DFT results

GFN1-xTB (tight binding) predicts that Be3MgSeTe3 (space group R3m) (-1.6% uniaxial strain along [0001]) (remark: without LO-TO splitting) has a top zone-centre optical mode of 662 cm^-1. r2SCAN meta-GGA predicts that AgCuAl2Se4 (space group I-42m) (remark: without LO-TO splitting) has a top zone-centre optical mode of 385 cm^-1. r2SCAN meta-GGA predicts that WMoSn (space group I4/mmm) (remark: without LO-TO splitting) has a top zone-centre optical mode of 253 cm^-1. r2SCAN meta-GGA gives KNaCdS2 (space group P2/c) (remark: without LO-TO splitting) a top zone-centre optical mode of 332 cm^-1. PET-OMat-S (machine-learned potential) predicts that VPt (space group Pm-3m) (remark: without LO-TO splitting) has a top zone-centre optical mode of 119 cm^-1. r2SCAN meta-GGA gives PdCu4Sb (space group F-43m) (at 4 GPa) (remark: without LO-TO splitting) a top zone-centre optical mode of 345 cm^-1. DFT (PBEsol) predicts that stannite CuZn2InS4 (space group I-42m) (remark: without LO-TO splitting) has a top zone-centre optical mode of 335 cm^-1. r2SCAN meta-GGA predicts that Al2BAs3 (space group I-4m2) (remark: without LO-TO splitting) has a top zone-centre optical mode of 590 cm^-1. r2SCAN meta-GGA gives CsKZrF6 (space group P312) (-1.5% biaxial strain in the (10-10) plane) (remark: without LO-TO splitting) a top zone-centre optical mode of 568 cm^-1. HISS predicts that CaMnF6 (space group R-3) (+1.5% biaxial strain in the (0001) plane) (remark: without LO-TO splitting) has a top zone-centre optical mode of 679 cm^-1. DFT (PBEsol) predicts that Pt2PdGe (space group Fmmm) (remark: without LO-TO splitting) has a top zone-centre optical mode of 248 cm^-1. HSE06 hybrid DFT predicts that Mg3SnS4 (space group P4/mmm) (+3.6% shear strain between [100] and [001]) (remark: without LO-TO splitting) has a top zone-centre optical mode of 319 cm^-1. DFT (PBEsol) gives Ba2CaScSb2 (space group P-4m2) (remark: without LO-TO splitting) a top zone-centre optical mode of 213 cm^-1. r2SCAN meta-GGA gives LuSeF (space group P4/nmm) (remark: without LO-TO splitting) a top zone-centre optical mode of 322 cm^-1. r2SCAN meta-GGA predicts that Co6ZnGaSn4 (space group P6/mmm) (remark: doubtful; without LO-TO splitting) has a top zone-centre optical mode of 294 cm^-1. PET-OMAD-S (machine-learned potential) gives In5GaS8 (space group I-4) (+2% uniaxial strain along [110]) (remark: without LO-TO splitting) a top zone-centre optical mode of 324 cm^-1.